Simulation summary

- freestanding Hf$_{0.5}$Zr$_{0.5}$O$_2$ membrane with (010) faces and 6 cation layers, derived from the polar oIII polymorph (Pca2_1), polar axis c, Hf and Zr in alternate planes, 2×1 cell, bare, doped with 1 Ti for Hf per 53 Å² cell, dopants in the middle layers: r2SCAN+rVV10 (remark: not checked against measurements) E$_{sol}$ vs. TiO$_2$ (rutile, consumed) and HfO$_2$ (monoclinic, released) 0.029 eV per Ti, magnitude of the doping-induced change in the vacuum-level step 0.20 eV
- free-standing ZrO$_2$ slab (parent phase: tetragonal P42/nmc, orientation: (101), cation layers: 6), indexed on a 3.6 × 3.6 × 5.2 Å cell, with 2 H2O taken up on each face, doped with 1 Ti for Zr per 45 Å² cell, dopants in the middle layers: r2SCAN+rVV10 (remark: not checked against measurements) E$_{sol}$ vs. TiO$_2$ (rutile, consumed) and ZrO$_2$ (monoclinic, released) 0.320 eV per Ti
- M-phase (P21/c) HfO$_2$ (111) film with 6 layers of metal ions and vacuum on both sides, bare, 1 Ti_Hf per 49 Å² cell, dopants in the middle layers: LDA on r2SCAN+rVV10 geometries (remark: not checked against measurements) E$_{sol}$ vs. TiO$_2$ (rutile, consumed) and HfO$_2$ (monoclinic, released) 0.260 eV per Ti, magnitude of the doping-induced change in the vacuum-level step 0.18 eV